With DFT-r2SCAN, we obtain for Tl₂Ru₂O₇ pyrochlore an O 2p electron count per atom (filled states) of 4.8 and an occupied O 2p band center relative to the valence band maximum of -4.30 eV. Calculations on triclinic C₁₈H₂₈CuF₂N₄O₆ (No. 2) with r2SCAN+rVV10 yield a N 2p electron count per atom (filled states) of 4.1, an occupied N 2p band center relative to the valence band maximum of -6.12 eV, a H 1s electron count per atom (filled states) of 0.6, an occupied H 1s band center relative to the valence band maximum of -6.93 eV, a Cu 3d electron count per atom (filled states) of 9.3 and an occupied Cu 3d band center relative to the valence band maximum of -2.13 eV. With r2SCAN+U, we obtain for β-Mn2V2O7 (C2/m) a Mn 3d electron count per atom (filled states) of 5.1, an occupied Mn 3d band center relative to the valence band maximum of -2.63 eV, a V 3d electron count per atom (filled states) of 2.9, an occupied V 3d band center relative to the valence band maximum of -4.75 eV, an O 2p electron count per atom (filled states) of 4.9 and an occupied O 2p band center relative to the valence band maximum of -3.91 eV. With DFT-r2SCAN, we obtain for orthorhombic LaCo₂Zn₅ (No. 71) a La 5d electron count per atom (filled states) of 2.8, an occupied La 5d band centre relative to E_F of -2.05 eV, a La 4f electron count per atom (filled states) of 0.2, an occupied La 4f band centre relative to E_F of -1.41 eV, a Co 3d electron count per atom (filled states) of 8.0 and an occupied Co 3d band centre relative to E_F of -2.00 eV. Calculations on orthorhombic C₇H₆BrNO (No. 19) with r2SCAN+rVV10 yield a N 2p electron count per atom (filled states) of 3.2, an occupied N 2p band center relative to the valence band maximum of -4.50 eV, a Br 4p electron count per atom (filled states) of 5.0 and an occupied Br 4p band center relative to the valence band maximum of -2.64 eV. With r2SCAN+U, we obtain for trigonal YCu₃(OH)₆Cl₃ (No. 164) a H 1s electron count per atom (filled states) of 0.3, an occupied H 1s band center relative to the valence band maximum of -6.04 eV, a Cl 3p electron count per atom (filled states) of 5.7 and an occupied Cl 3p band center relative to the valence band maximum of -1.01 eV. With DFT-r2SCAN, we obtain for tetragonal Pd₅CdAs (No. 123) a Pd 4d electron count per atom (filled states) of 9.3, an occupied Pd 4d band centre relative to E_F of -2.59 eV, a Cd 4d electron count per atom (filled states) of 10, an occupied Cd 4d band centre relative to E_F of -8.49 eV, an As 4s electron count per atom (filled states) of 1.6 and an occupied As 4s band centre relative to E_F of -12.13 eV. Calculations on orthorhombic Ca₃Zn₂In₂ (No. 65) with DFT-r2SCAN yield a Zn 3d electron count per atom (filled states) of 10, an occupied Zn 3d band centre relative to E_F of -7.44 eV, an In 5s electron count per atom (filled states) of 1.6, an occupied In 5s band centre relative to E_F of -5.22 eV, an In 5p electron count per atom (filled states) of 2.9 and an occupied In 5p band centre relative to E_F of -1.54 eV. With DFT-r2SCAN, we obtain for CsLuCr2O8 (P-3m1) a Cs 5p electron count per atom (filled states) of 6.0, an occupied Cs 5p band center relative to the valence band maximum of -5.48 eV, a Lu 5d electron count per atom (filled states) of 1.1, an occupied Lu 5d band center relative to the valence band maximum of -2.75 eV, a Lu 4f electron count per atom (filled states) of 14 and an occupied Lu 4f band center relative to the valence band maximum of -1.46 eV. Calculations on GdRuC2 (Cmcm) with DFT-r2SCAN yield a C 2p electron count per atom (filled states) of 3.1 and an occupied C 2p band centre relative to E_F of -4.99 eV. Calculations on SrPdCuAs2 (P4/nmm) with DFT-r2SCAN yield an As 4p electron count per atom (filled states) of 4.0 and an occupied As 4p band centre relative to E_F of -3.43 eV. With r2SCAN+rVV10, we obtain for orthorhombic RbKPtSe₂ (No. 44) a Rb 4p electron count per atom (filled states) of 6.0, an occupied Rb 4p band center relative to the valence band maximum of -11.25 eV, a K 3p electron count per atom (filled states) of 6.0, an occupied K 3p band center relative to the valence band maximum of -14.31 eV, a Pt 5d electron count per atom (filled states) of 8.8 and an occupied Pt 5d band center relative to the valence band maximum of -2.52 eV.